{"formula": "MnCdAl2 intermetallic", "sg": "I4/mmm", "xc": "SevenNet-0 (machine-learned potential)", "average volume per atom [A^3/atom]": 16}
{"formula": "ScV2 intermetallic", "sg": "P6/mmm", "xc": "SevenNet-l3i5 (machine-learned potential)", "average volume per atom [A^3/atom]": 17}